Calculated properties

bare Cu(111) versus methylated amorphous SiO2 (a model of SiOCH), with 2.8 Si-CH3 and 1.4 OH per nm², initial uptake of RuO4 with no inhibitor, precursor at 10 Pa by transition-state theory on optB88-vdW//r2SCAN+rVV10 (no better than guessing on published processes) (remark: r2SCAN+rVV10 missed its lab check on sticking probabilities; first steps on ideal surfaces, not a film's selectivity; one patch of a glass that a learned potential made; the slab may have a lower form; this approach missed its lab check on selectivity; uptake on Cu(111) may be too high; uptake on SiOCH may be too low) -> log10 of the uptake rate on Cu(111) over that on SiOCH (150 °C) 12.0, log10 of the uptake rate on Cu(111) over that on SiOCH (250 °C) 10.5, log10 of the uptake rate on Cu(111) over that on SiOCH (350 °C) 9.5